We ran optB86b-vdW on Y2O2Se (yttrium oxyselenide) [P-3m1] and found that its volume is 17.2 Å³/atom.

When In8BiAs7 [F-43m] is calculated with PBEsol, the net moment is 0.00 μB/atom.

When Y6WO12 [R-3] is calculated with an optimally tuned hybrid (PBE-based), the tuned share of exact exchange at short range is 22.7 % and the spread of the Wannier function that it's tuned on is 2.96 Å².

When GaNb(PO4)2(SO4) [Cc] is calculated with an optimally tuned hybrid with spin-orbit coupling, the calculated band gap is 5.97 eV.

When GeSi7 [P-43m] is calculated with r2SCAN, the volume is 20.4 Å³/atom.

When RbAuSn3(112) surface [I4mm] is calculated with r2SCAN, the surface energy is 0.41 J/m2.

We ran DD-r²SCANH with spin-orbit coupling on Ag2TiO3 [C2/c] and found that its calculated band gap is 2.89 eV.

We ran r2SCAN on monoclinic copper germanium sulfide [Cc] and found that its shear modulus is 37 GPa and its Young's modulus is 96 GPa.

We ran r²SCAN+rVV10 on ScTaC [P3m1] and found that its energy of formation is -0.55 eV/atom.

When Rb3K(TeO3)2 [P-3m1] is calculated with HSE06, the calculated least direct gap is 4.89 eV and the calculated band gap with spin-orbit coupling is 4.72 eV.

When the (1-10) surface of Ca16TiGe15O48 [P-1] is calculated with r2SCAN, the surface energy is 1.35 J/m2.

When Na3SbSe3 [P213] is calculated with DD-r²SCANH with spin-orbit coupling, the calculated band gap is 3.12 eV.

When the (121) surface of orthorhombic LaTiO3 [Pnma] is calculated with r²SCAN+rVV10, the work function is 2.92 eV.

As measured, LuSi2 (phase not stated) has a density of 7.81 g/cm³ (X-ray density). We ran r2SCAN on LuSi2 [I4/mmm] and found that its density is 7.13 g/cm³, its energy above competing phases is 346 meV/atom, its cohesive energy is 4.78 eV/atom and its states at Fermi level is 0.58 per eV per atom.

We ran HSE06 on Na2HoMoO4(PO4) [Ibca] (remark: 4f levels left out) and found that its calculated band gap is 5.75 eV.

When KPbIO6 [P312] is calculated with r2SCAN, the net moment is 0.00 μB/atom.

When LaRh3Pb2 [P6/mmm] is calculated with r2SCAN, the bulk modulus is 124 GPa.

When AgZnF3 [Pm-3m] is calculated with r²SCAN+rVV10, the density is 6.14 g/cm³ and the cohesive energy is 3.52 eV/atom.

When HfMoN2 [P63/mmc] is calculated with r2SCAN, the energy of formation is -0.96 eV/atom.

We ran r2SCAN on the (311) surface of Ti2CuSi2 [C2/m] and found that its work function is 4.19 eV.

We ran r2SCAN on Mn3Ga2Al2(112) surface [C2/m] and found that its surface energy is 1.14 J/m2.

When Lu2O2(O2) [C2/m] (start: r²SCAN) is calculated with G0W0 from r²SCAN, the least direct gap by G0W0 from r2SCAN is 6.53 eV and the excess of the least direct gap over the band gap by G0W0 from r2SCAN is 0.10 eV.

We ran r2SCAN on Hf6Ni7Ga16 [Fm-3m] and found that its bulk modulus is 144 GPa.

When the (010) surface of Tb2Te3 (terbium(III) telluride) [Fddd] is calculated with HSE06, as a correction to r²SCAN+rVV10 (remark: 4f levels left out), the ionisation energy by HSE06 is 5.29 eV and the electron affinity by HSE06 is 4.23 eV.